First-principles data

formula  space group  theory  remark  ΔH_f [eV per atom]
Be2YN2Cl  P-6m2  GGA-PBE  -  -0.96
Be₁₂V  I4/mmm  PET-OMat-S (machine-learned potential)  -  -0.13
InSbSeTe₂  R3m  rev-vdW-DF2  -  -0.25
Ga2AlPAs2  P3m1  GGA-PBEsol  doubtful: it includes the strain energy of another functional's geometry  -0.37